amorphous InGaZnO4 (a-InGaZnO4), Zn atom (bonded to 5 O; 3.93 Å from the defect) at an O vacancy holding two H (charge +2; as one H on metal and a hydroxyl; the missing O was bonded to 1 In and 2 Ga; nearest metals Ga at 1.9 Å, Ga at 2.1 Å, In at 2.3 Å, Zn at 2.9 Å and Zn at 3.1 Å) by r2SCAN (remark: not checked against measurements; a learned potential made the glass; includes a lasting rearrangement of the glass; without the cell's charged background, about 0.2 eV higher per unit of positive charge; with the core hole its sign may differ) → initial-state Zn 1s core-level binding energy shift relative to the Zn average in the defect-free film -0.18 eV, change in the atom's initial-state Zn 1s binding energy on introducing the defect -0.18 eV